DFT results

| compound | symmetry | functional | (ρλ)_max (worst transport axis) [×10⁻¹⁶ Ω m²] |
|---|---|---|---|
| V₂WPd | Cmmm, #65 | r2SCAN | 20.2 |